DFT results

Compound & Case & Method & Remark & Result \\
\hline
aqueous species Cu(C$_{3}$H$_{6}$NO$_{3}$)(H$_{2}$O)$_{4}$⁺ & octahedral, doublet, ligand bound by 1 amine N and 1 carboxyl O, protonated at alcohol O; ligand, in any protonation state: L-serinate & B3LYP-D4/C-PCM with 12 explicit outer waters & - & mean bond length from Cu to the ligand's amine N 2.002 Å; mean bond length from Cu to the ligand's carboxyl O 2.009 Å; mean bond length from Cu to water 2.256 Å; number of hydrogen bonds donated to the outer waters 10; number of hydrogen bonds accepted from the outer waters 6 \\
amorphous In-Ga-Zn oxide (In:Ga:Zn = 10:1:1) & O atom (neighbours Ga at 1.93 Å (which has 5 O), In at 2.16 Å (4 O), In at 2.17 Å (3 O), In at 2.36 Å (6 O); 2.34 Å from the defect) at an O vacancy holding one H (charge -1; as H on metal; the missing O was bonded to 3 In; nearest metals In at 2.1 Å, In at 2.2 Å, In at 2.3 Å, In at 2.6 Å and In at 3.6 Å) & HSE06 on r2SCAN geometries & such values missed their lab check; a learned potential made the glass; it may ionize in a larger cell; metals trap two of the electrons, and in HSE06 such forms are almost never as stable as charge +1 & quadrupole coupling C_Q of ¹⁷O -0.73 MHz; field-gradient asymmetry η 0.34 \\